RPBE//rev-vdW-DF2 predicts that adsorbed NH2N on Ru(10-11) (remark: the same calculation in rev-vdW-DF2 missed its lab check) has a formation energy (against NH3(g) and H2(g)) of 1.31 eV.